Computed values

the Mo-W-Al compound MoW2Al6 (space group C222, orthorhombic) was studied in DFT-r2SCAN, where its R(589 nm) equals 48.52 %, its index of refraction n for 589 nm light equals 2.311, its index of refraction n for 193 nm light equals 2.277 and its absorption index k at 193 nm equals 3.093. CO2-I (at 4 gigapascals) was studied in r2SCAN+D3(BJ), where its average electron effective mass equals 0.78 m0. Within DFT-HSE06, Na4C4P3N (space group Amm2) is found to have a cell volume per atom of 22 Å3/atom. Within r2SCAN-L, the W-Ru-Co compound WRuCo (space group P6_3/mmc, hexagonal) is found to have a mean density of states in a window of roughly ±0.2 eV centred on EF of 0.598 states/eV per atom. Within DFT-PBEsol, Mg4Hg2STe5 (space group P3m1, trigonal) is found to have a theoretical Eg of 0.0 eV. barium nickel germanide (BaNiGe2) (space group R-3m, rhombohedral) was studied in MACE-MPA-0 (machine-learned potential), where its incompressibility equals 62 GPa. Sc3Sb2Se (space group Immm, orthorhombic) was studied in PET-OMAD-S (machine-learned potential) (remark: without LO-TO splitting), where its highest phonon wavenumber at q = 0 (without LO–TO splitting) equals 250 cm⁻¹. Within WC, molybdenum thallium chloride (MoTlCl6) (space group Fm-3m, cubic) is found to have a formation energy from the elements of -0.9 eV per atom.